{"compound": "non-defective In–O linkage near the a-SiO₂/a-InGaZnO₄ heterointerface (model 2)", "system": "0.4 Å into the amorphous SiO2 from interface 1, total charge 0, reaction: In-O + HF → In-F + H-O", "method": "HSE06 + transition-state theory with a kT/h prefactor", "remark": "one path at one site in one model; the bonds that change differ from those named; not checked against measurements", "log10 of the forward rate constant (s⁻¹) from the ZPE-corrected barrier at 125 °C": -4.9, "log10 of the forward rate constant (s⁻¹) from the ZPE-corrected barrier at 400 °C": 2.6}
{"compound": "Si dangling bond (three O back bonds) near the interface of SiO₂ with the polar faces of 4H-SiC", "system": "4.6 Å into the amorphous SiO2 from interface 1, the Si face, (0001), of 4H-SiC against SiO2, total charge 0, reaction: Si• + HF → Si-F + H", "method": "RPBE + transition-state theory with a kT/h prefactor", "remark": "one path at one site in one model; the released atom ends up bonded, not free; an end point may not be fully relaxed; more than one step, with one saddle converged; the reactants have a lower arrangement; not checked against measurements", "log10 of the forward rate constant (s⁻¹) from the ZPE-corrected barrier at 125 °C": 4.2, "log10 of the forward rate constant (s⁻¹) from the ZPE-corrected barrier at 400 °C": 8.0}
{"compound": "threefold-coordinated Si with two O and one Si neighbours and an unpaired dangling bond, near the SiO₂/Si(001) interface (model 2)", "system": "0.9 Å into the amorphous SiO2 from interface 1, total charge 0, reaction: Si• + HCl → Si-Cl + H", "method": "HSE06 + transition-state theory with a kT/h prefactor", "remark": "one path at one site in one model; a route with other bond changes is lower; not checked against measurements", "log10 of the forward rate constant (s⁻¹) from the ZPE-corrected barrier at 125 °C": 6.0, "log10 of the forward rate constant (s⁻¹) from the ZPE-corrected barrier at 400 °C": 9.1, "decadic logarithm of the ZPVE-corrected rate constant of the reverse reaction in s⁻¹ at 125 °C": 6.5, "decadic logarithm of the ZPVE-corrected rate constant of the reverse reaction in s⁻¹ at 400 °C": 9.4}
{"compound": "O vacancy near the interface of HfO₂/SiO₂ on Si(001)", "system": "0.8 Å into the amorphous SiO2 from interface 3, the second interface of SiO2 with HfO2, total charge +1, reaction: H in the O vacancy → the vacancy + H on a nearby anion", "method": "HSE06 + transition-state theory with a kT/h prefactor", "remark": "one path at one site in one model; not checked against measurements", "log10 of the forward rate constant (s⁻¹) from the ZPE-corrected barrier at 125 °C": -10.2, "log10 of the forward rate constant (s⁻¹) from the ZPE-corrected barrier at 400 °C": -0.5}
{"compound": "SiO2 on Si0.75Ge0.25(001) strained to Si", "system": "Si dangling bond (backed by two Si and one Ge, a model of the Pb1 centre) near the interface, 1.0 Å into the Si0.75Ge0.25 from interface 1, total charge 0, reaction: Si-H + HF → Si-F + H2", "method": "r2SCAN+rVV10 + transition-state theory with a kT/h prefactor", "remark": "one path at one site in one model; the reactants have a lower arrangement; not checked against measurements", "log10 of the forward rate constant (s⁻¹) from the ZPE-corrected barrier at 125 °C": -4.9, "log10 of the forward rate constant (s⁻¹) from the ZPE-corrected barrier at 400 °C": 2.6}